r2SCAN+U gives CaTi2O4-type magnesium chromite (at a temperature of 300 K) a frequency at 50% cumulative lattice thermal conductivity of 99 cm-1 and a frequency at 90% cumulative lattice thermal conductivity of 291 cm-1.

r2SCAN+rVV10 gives Cu3TaTe4 (P-43m) (at 600 K) a frequency at 50% cumulative lattice thermal conductivity of 33 cm-1 and a frequency at 90% cumulative lattice thermal conductivity of 59 cm-1.

r2SCAN+rVV10 gives monoclinic Sr5As2P6 (C2/m, No. 12) (at a temperature of 600 K) a frequency at 50% cumulative lattice thermal conductivity of 42 cm-1 and a frequency at 90% cumulative lattice thermal conductivity of 113 cm-1.

DFT-r2SCAN gives orthorhombic MgAlBO4 (Pnma, No. 62) (at a temperature of 600 K) a frequency at 50% cumulative lattice thermal conductivity of 135 cm-1 and a frequency at 90% cumulative lattice thermal conductivity of 340 cm-1.